Calculated properties

PBE predicts that MgSnCd2S4 (space group C2/m, no. 12) (at 12 GPa) has a mean atomic volume of 18.5 Å^3/atom.

MACE-MPA-0 (machine-learned potential) gives MgZn4S4Se (space group R3m, no. 160) (+1.5% uniaxial strain along [0001]) an elastic strain energy of 1.521 meV atom⁻¹ and an axial stress under uniaxial loading (tensile positive) of 1.514 GPa.

MS2 predicts that MoPF (space group P-6m2) has a total magnetic moment per atom of 0.00 μ_B/atom.

LDA+U gives GdAu2 (space group P6/mmm, no. 191) (at 3 GPa) a mean atomic volume of 19.9 Å^3/atom.